DFT results

Q: What does DFT (PBE) give for a (112̄0) slab of trigonal strontium cerium oxide in P3m1, no. 156 (5.8 Å thick film)?
A: The computed band gap is 1.89 eV.

Q: What does WC give for the (11-20) surface of InGaAlP3 in P3m1 (6.0 Å film)?
A: The computed band gap is 0.62 eV.

Task: estimate the HSE06 hybrid DFT result for monoclinic BiSbTe₃ in C2/m, no. 12.
Answer: computed band gap 0.28 eV

Task: estimate the HSE06@PBE result for Pb2SnSiCl12 in C2.
Answer: computed band gap 3.46 eV

Task: estimate the DFT (PBE) result for a free-standing 2D crystal of rhombohedral MnBi₂Se₂Te₂ in R3̄m, no. 166 (thickness 1 layer).
Answer: computed band gap 0.48 eV

Task: estimate the PBE+D3(BJ) result for monoclinic SnGeS₂Se₂ in Pm, no. 6.
Answer: computed band gap 0.27 eV

Q: What does HSE06 hybrid DFT give for monoclinic SnGeSSe in Pm, no. 6?
A: The computed band gap is 1.10 eV.

Q: What does HSE06@PBE give for rhombohedral CsRbH₂ in R3̄m, no. 166?
A: The computed band gap is 3.45 eV.